First-principles data

Ba₂PtAs₂ (C2/m, No. 12)
functional: r²SCAN
a: 12.17 Å
b: 4.301 Å
c-axis lattice parameter: 11.70 Å

ordered Ga₀.₂₅Al₀.₇₅As (I4̄2m, No. 121), Hg substitutional on Al (HgAl) (site 1 of 2), 1 in every 12 substituted
functional: r²SCAN
a: 5.671 Å
c-axis lattice parameter: 11.50 Å
average bond length at the dopant site (4 nearest neighbors): 2.622 Å
change in average atomic volume: 1.194 %

AgIn₃As₂Te₂ (P4̄m2, No. 115), Ga substitutional on In (GaIn) (next to 2 As and 2 Te), 1 in every 12 substituted
functional: r²SCAN
a: 4.416 Å
c-axis lattice parameter: 12.65 Å
average bond length at the dopant site (4 nearest neighbors): 2.586 Å
change in average atomic volume: -1.309 %

RbAuS₂ (Cmcm, No. 63)
functional: HSE06
a: 5.742 Å
b: 13.98 Å
c-axis lattice parameter: 6.982 Å
theoretical density: 4.108 g cm⁻³
average nearest-neighbor distance: 2.616 Å
minimum nearest-neighbour distance: 2.344 Å

KBaSb (P31m, No. 157)
functional: r²SCAN
a: 9.026 Å
c-axis lattice parameter: 5.228 Å

Heusler MnCo2Si (Fm-3m), Pd substituting for Co, 1 in 16
functional: r²SCAN
a: 5.623 Å
average bond length at the dopant site (8 nearest neighbors): 2.514 Å
change in average atomic volume: 2.135 %

MoMnGaC (P6₃mc, No. 186)
functional: r²SCAN
a: 2.991 Å
c-axis lattice parameter: 12.68 Å

SnGeSi (I4̄m2, No. 119)
functional: r²SCAN
a: 4.164 Å
c-axis lattice parameter: 17.71 Å

InSbF₆ (C2/m, No. 12), Ti substitutional on In (TiIn), 1 in every 4 substituted
functional: r²SCAN
remark: doubtful: the cells may differ in a second way, such as a distortion that only some of them made, so their differences needn't come from the stated change
a: 9.782 Å
b: 6.236 Å
c-axis lattice parameter: 5.429 Å
change in average atomic volume: -4.321 %

β-W-type Nb₃In, Li substitutional on In (LiIn), 1 in every 8 substituted
functional: r²SCAN
a: 5.290 Å
average bond length at the dopant site (12 nearest neighbors): 2.913 Å
change in average atomic volume: -0.946 %

Ni₂InBi (P6̄m2, No. 187)
functional: r²SCAN
a: 5.358 Å
c-axis lattice parameter: 8.668 Å

SiO₂ (silicon dioxide) (P6₃22, No. 182), Cu substitutional on Si (CuSi), 1 in every 12 substituted
functional: HSE06
a: 5.060 Å
c-axis lattice parameter: 8.649 Å
average bond length at the dopant site (4 nearest neighbors): 1.787 Å
change in average atomic volume: 0.345 %